compound; system; method; result
isolated neutral Be–Se diatomic system; lowest electronic state found; scalar-relativistic r2SCAN; "ε_HOMO(R = 0.8 Å) -6.06 eV; ε_HOMO(R = 0.9 Å) -6.06 eV; ε_HOMO(R = 1 Å) -6.14 eV; ε_HOMO(R = 1.1 Å) -6.30 eV; ε_HOMO(R = 1.2 Å) -6.55 eV; ε_HOMO(R = 1.3 Å) -6.84 eV"
an isolated pair of neutral Fe and Ni atoms; lowest electronic state found; scalar-relativistic r2SCAN; "ε_HOMO(R = 1.2 Å) -3.46 eV; ε_HOMO(R = 1.3 Å) -3.91 eV; ε_HOMO(R = 1.4 Å) -3.76 eV; ε_HOMO(R = 1.5 Å) -3.18 eV; ε_HOMO(R = 1.6 Å) -2.93 eV; ε_HOMO(R = 1.8 Å) -2.90 eV"
isolated neutral F–In diatomic system; lowest electronic state found; scalar-relativistic r2SCAN; "ε_HOMO(R = 0.5 Å) -4.32 eV; ε_HOMO(R = 0.6 Å) -3.82 eV; ε_HOMO(R = 0.7 Å) -3.50 eV; ε_HOMO(R = 0.8 Å) -3.50 eV; ε_HOMO(R = 0.9 Å) -3.41 eV; ε_HOMO(R = 1 Å) -2.98 eV"
isolated neutral Fe–Lu diatomic system; lowest electronic state found; scalar-relativistic r2SCAN; "ε_HOMO(R = 0.3 Å) -5.47 eV; ε_HOMO(R = 0.35 Å) -5.65 eV; ε_HOMO(R = 0.4 Å) -5.38 eV; ε_HOMO(R = 0.45 Å) -4.07 eV; ε_HOMO(R = 0.5 Å) -4.07 eV; ε_HOMO(R = 0.6 Å) -3.34 eV"
isolated neutral Ar–W diatomic system; lowest electronic state found; scalar-relativistic r2SCAN; "ε_HOMO(R = 2.2 Å) -3.16 eV; ε_HOMO(R = 2.4 Å) -3.43 eV; ε_HOMO(R = 2.6 Å) -3.68 eV; ε_HOMO(R = 2.8 Å) -3.87 eV; ε_HOMO(R = 3 Å) -4.01 eV; ε_HOMO(R = 3.25 Å) -4.13 eV"
an isolated pair of neutral C and In atoms; lowest electronic state found; scalar-relativistic r2SCAN; "ε_HOMO(R = 1.6 Å) -5.16 eV; ε_HOMO(R = 1.8 Å) -5.18 eV; ε_HOMO(R = 2 Å) -5.35 eV"
an isolated pair of neutral Cu and Ga atoms; lowest electronic state found; scalar-relativistic r2SCAN; "ε_HOMO(R = 0.25 Å) -6.48 eV; ε_HOMO(R = 0.3 Å) -5.88 eV; ε_HOMO(R = 0.35 Å) -3.51 eV; ε_HOMO(R = 0.4 Å) -2.82 eV; ε_HOMO(R = 0.45 Å) -2.20 eV; ε_HOMO(R = 0.5 Å) -2.42 eV"
isolated neutral Ar–Br diatomic system; lowest electronic state found; scalar-relativistic r2SCAN; "ε_HOMO(R = 1.8 Å) -3.49 eV; ε_HOMO(R = 2 Å) -5.07 eV; ε_HOMO(R = 2.2 Å) -6.39 eV; ε_HOMO(R = 2.4 Å) -7.24 eV; ε_HOMO(R = 2.6 Å) -7.37 eV; ε_HOMO(R = 2.8 Å) -7.48 eV"
an isolated pair of neutral Zn and Ge atoms; lowest electronic state found; scalar-relativistic r2SCAN; "ε_HOMO(R = 0.25 Å) -7.72 eV; ε_HOMO(R = 0.3 Å) -7.04 eV; ε_HOMO(R = 0.35 Å) -4.40 eV; ε_HOMO(R = 0.4 Å) -4.13 eV; ε_HOMO(R = 0.45 Å) -3.80 eV; ε_HOMO(R = 0.5 Å) -2.93 eV"
isolated neutral H–Lu diatomic system; lowest electronic state found; scalar-relativistic r2SCAN; "ε_HOMO(R = 0.7 Å) -4.25 eV; ε_HOMO(R = 0.8 Å) -4.26 eV; ε_HOMO(R = 0.9 Å) -4.11 eV; ε_HOMO(R = 1 Å) -4.00 eV; ε_HOMO(R = 1.1 Å) -3.93 eV; ε_HOMO(R = 1.2 Å) -3.91 eV"
isolated neutral Mo–Au diatomic system; lowest electronic state found; scalar-relativistic r2SCAN; ε_HOMO(R = 2.4 Å) -4.86 eV
an isolated pair of neutral C and Ca atoms; lowest electronic state found; scalar-relativistic r2SCAN; "ε_HOMO(R = 1.4 Å) -3.66 eV; ε_HOMO(R = 1.5 Å) -3.38 eV; ε_HOMO(R = 1.6 Å) -3.16 eV; ε_HOMO(R = 1.8 Å) -2.73 eV; ε_HOMO(R = 2 Å) -3.45 eV"
an isolated pair of neutral Se and Cd atoms; lowest electronic state found; scalar-relativistic r2SCAN; "ε_HOMO(R = 0.3 Å) -2.09 eV; ε_HOMO(R = 0.35 Å) -2.41 eV; ε_HOMO(R = 0.4 Å) -2.29 eV; ε_HOMO(R = 0.45 Å) -1.96 eV; ε_HOMO(R = 0.5 Å) -2.79 eV; ε_HOMO(R = 0.6 Å) -2.93 eV"
isolated neutral O–Cu diatomic system; lowest electronic state found; scalar-relativistic r2SCAN; "ε_HOMO(R = 0.125 Å) -5.60 eV; ε_HOMO(R = 0.15 Å) -6.98 eV; ε_HOMO(R = 0.2 Å) -6.11 eV; ε_HOMO(R = 0.25 Å) -5.12 eV; ε_HOMO(R = 0.3 Å) -4.47 eV; ε_HOMO(R = 0.35 Å) -6.14 eV"
an isolated pair of neutral Sn and La atoms; lowest electronic state found; scalar-relativistic r2SCAN; "ε_HOMO(R = 0.8 Å) -3.44 eV; ε_HOMO(R = 0.9 Å) -3.03 eV; ε_HOMO(R = 1 Å) -3.15 eV; ε_HOMO(R = 1.1 Å) -2.42 eV; ε_HOMO(R = 1.2 Å) -3.07 eV; ε_HOMO(R = 1.3 Å) -3.30 eV"
isolated neutral Sr–Y diatomic system; lowest electronic state found; scalar-relativistic r2SCAN; "ε_HOMO(R = 2.2 Å) -2.56 eV; ε_HOMO(R = 2.4 Å) -2.57 eV; ε_HOMO(R = 2.6 Å) -2.82 eV; ε_HOMO(R = 2.8 Å) -2.98 eV; ε_HOMO(R = 3 Å) -3.07 eV"
isolated neutral Cu–In diatomic system; lowest electronic state found; scalar-relativistic r2SCAN; ε_HOMO(R = 2.2 Å) -4.54 eV
an isolated pair of neutral Se and Pt atoms; lowest electronic state found; scalar-relativistic r2SCAN; "ε_HOMO(R = 1.4 Å) -5.29 eV; ε_HOMO(R = 1.5 Å) -5.32 eV; ε_HOMO(R = 1.6 Å) -5.42 eV; ε_HOMO(R = 1.8 Å) -5.70 eV; ε_HOMO(R = 2 Å) -6.00 eV"
isolated neutral Co–Mo diatomic system; lowest electronic state found; scalar-relativistic r2SCAN; ε_HOMO(R = 2 Å) -3.73 eV
isolated neutral Rb–Bi diatomic system; lowest electronic state found; scalar-relativistic r2SCAN; "ε_HOMO(R = 2.4 Å) -3.33 eV; ε_HOMO(R = 2.6 Å) -3.08 eV; ε_HOMO(R = 2.8 Å) -2.90 eV; ε_HOMO(R = 3 Å) -2.97 eV"
isolated neutral Nb–Pt diatomic system; lowest electronic state found; scalar-relativistic r2SCAN; "ε_HOMO(R = 1.4 Å) -3.52 eV; ε_HOMO(R = 1.5 Å) -3.65 eV; ε_HOMO(R = 1.6 Å) -3.75 eV; ε_HOMO(R = 1.8 Å) -3.93 eV; ε_HOMO(R = 2 Å) -4.11 eV"
isolated neutral He–Zn diatomic system; lowest electronic state found; scalar-relativistic r2SCAN; "ε_HOMO(R = 1.2 Å) -4.55 eV; ε_HOMO(R = 1.3 Å) -4.71 eV; ε_HOMO(R = 1.4 Å) -4.87 eV; ε_HOMO(R = 1.5 Å) -5.03 eV; ε_HOMO(R = 1.6 Å) -5.19 eV; ε_HOMO(R = 1.8 Å) -5.47 eV"
an isolated pair of neutral C and O atoms; lowest electronic state found; scalar-relativistic r2SCAN; "ε_HOMO(R = 0.25 Å) -3.55 eV; ε_HOMO(R = 0.3 Å) -3.47 eV; ε_HOMO(R = 0.35 Å) -3.36 eV; ε_HOMO(R = 0.4 Å) -2.41 eV; ε_HOMO(R = 0.45 Å) -3.79 eV; ε_HOMO(R = 0.5 Å) -7.09 eV"
single gas-phase pair of neutral Mn atoms; lowest electronic state found; scalar-relativistic r2SCAN; "ε_HOMO(R = 1.1 Å) -3.02 eV; ε_HOMO(R = 1.2 Å) -2.81 eV; ε_HOMO(R = 1.3 Å) -2.64 eV; ε_HOMO(R = 1.4 Å) -2.91 eV; ε_HOMO(R = 1.5 Å) -3.08 eV; ε_HOMO(R = 1.6 Å) -2.81 eV"
isolated neutral Si–Hf diatomic system; lowest electronic state found; scalar-relativistic r2SCAN; "ε_HOMO(R = 0.6 Å) -4.95 eV; ε_HOMO(R = 0.7 Å) -4.95 eV; ε_HOMO(R = 0.8 Å) -3.83 eV; ε_HOMO(R = 0.9 Å) -4.16 eV; ε_HOMO(R = 1 Å) -3.64 eV; ε_HOMO(R = 1.1 Å) -4.01 eV"
single gas-phase pair of neutral Ta atoms; lowest electronic state found; scalar-relativistic r2SCAN; "ε_HOMO(R = 0.9 Å) -5.49 eV; ε_HOMO(R = 1 Å) -5.01 eV; ε_HOMO(R = 1.1 Å) -4.76 eV; ε_HOMO(R = 1.2 Å) -4.66 eV; ε_HOMO(R = 1.3 Å) -4.10 eV; ε_HOMO(R = 1.4 Å) -3.45 eV"
an isolated pair of neutral Li and Mn atoms; lowest electronic state found; scalar-relativistic r2SCAN; "ε_HOMO(R = 0.7 Å) -4.60 eV; ε_HOMO(R = 0.8 Å) -4.70 eV; ε_HOMO(R = 0.9 Å) -4.82 eV; ε_HOMO(R = 1 Å) -4.37 eV; ε_HOMO(R = 1.1 Å) -4.26 eV; ε_HOMO(R = 1.2 Å) -4.21 eV"
an isolated pair of neutral Cl and Zr atoms; lowest electronic state found; scalar-relativistic r2SCAN; "ε_HOMO(R = 0.25 Å) -3.96 eV; ε_HOMO(R = 0.3 Å) -4.04 eV; ε_HOMO(R = 0.35 Å) -3.63 eV; ε_HOMO(R = 0.4 Å) -3.13 eV; ε_HOMO(R = 0.45 Å) -2.90 eV; ε_HOMO(R = 0.5 Å) -2.98 eV"
isolated neutral Se–W diatomic system; lowest electronic state found; scalar-relativistic r2SCAN; "ε_HOMO(R = 0.35 Å) -2.70 eV; ε_HOMO(R = 0.4 Å) -2.78 eV; ε_HOMO(R = 0.45 Å) -3.02 eV; ε_HOMO(R = 0.5 Å) -3.33 eV; ε_HOMO(R = 0.6 Å) -4.15 eV; ε_HOMO(R = 0.7 Å) -4.20 eV"
isolated neutral F–Sc diatomic system; lowest electronic state found; scalar-relativistic r2SCAN; "ε_HOMO(R = 0.4 Å) -3.56 eV; ε_HOMO(R = 0.45 Å) -3.55 eV; ε_HOMO(R = 0.5 Å) -3.37 eV; ε_HOMO(R = 0.6 Å) -3.13 eV; ε_HOMO(R = 0.7 Å) -2.94 eV; ε_HOMO(R = 0.8 Å) -2.82 eV"
an isolated pair of neutral Y and Au atoms; lowest electronic state found; scalar-relativistic r2SCAN; "ε_HOMO(R = 0.8 Å) -3.91 eV; ε_HOMO(R = 0.9 Å) -3.71 eV; ε_HOMO(R = 1 Å) -3.66 eV; ε_HOMO(R = 1.1 Å) -3.62 eV; ε_HOMO(R = 1.2 Å) -3.55 eV; ε_HOMO(R = 1.3 Å) -3.44 eV"
isolated neutral Cd–Hf diatomic system; lowest electronic state found; scalar-relativistic r2SCAN; "ε_HOMO(R = 2.6 Å) -4.20 eV; ε_HOMO(R = 2.8 Å) -4.08 eV"